{"compound": "GdRhC6", "space_group": "P-62m", "method": "r2SCAN meta-GGA", "density [g/cm³]": 5.84, "energy above competing phases [meV/atom]": 54, "cohesive energy [eV/atom]": 7.04, "states at Fermi level [per eV per atom]": 0.16}
{"compound": "ErPtSb", "space_group": "F-43m", "method": "r2SCAN+rVV10", "density [g/cm³]": 11.67, "energy above competing phases [meV/atom]": -193}
{"compound": "Eu2SiS4", "space_group": "Fddd", "observed": "Eu2SiS4 (monoclinic, P21/m): density = 4.561 g/cm³ (single crystal, calculated from X-ray cell)", "method": "GGA-PBE", "density [g/cm³]": 4.15, "energy above competing phases [meV/atom]": 36, "cohesive energy [eV/atom]": 4.46, "states at Fermi level [per eV per atom]": 0.09}
{"compound": "trigonal dititanium oxide", "space_group": "P321", "observed": "Ti2O (hexagonal, P-3m1): density = 5 g/cm³ (X-ray density)", "method": "r2SCAN meta-GGA", "density [g/cm³]": 5.10, "cohesive energy [eV/atom]": 6.02, "states at Fermi level [per eV per atom]": 0.44}
{"compound": "CaCO3", "space_group": "R32", "observed": "CaCO3 (R-3c): cohesive energy = 2850 kJ/mol (standard enthalpy of atomisation); CaCO3 (hexagonal): density = 2.71 g/cm³ (single crystal)", "method": "GGA-PBE", "density [g/cm³]": 2.59, "energy above competing phases [meV/atom]": 20, "cohesive energy [eV/atom]": 6.08}
{"compound": "triclinic Mo3S4", "space_group": "P-1", "observed": "Mo3S4 (R-3): density = 5.2 g/cm³ (X-ray density from lattice parameters)", "method": "r2SCAN meta-GGA", "density [g/cm³]": 6.08, "cohesive energy [eV/atom]": 4.85, "states at Fermi level [per eV per atom]": 0.30}
{"compound": "orthorhombic ordered K1.5Na0.5O", "space_group": "Ibam", "method": "GGA-PBE", "density [g/cm³]": 2.36, "cohesive energy [eV/atom]": 2.68}
{"compound": "Pa3ZrS4", "space_group": "R-3m", "method": "r2SCAN meta-GGA", "density [g/cm³]": 9.44, "cohesive energy [eV/atom]": 6.29, "states at Fermi level [per eV per atom]": 1.216}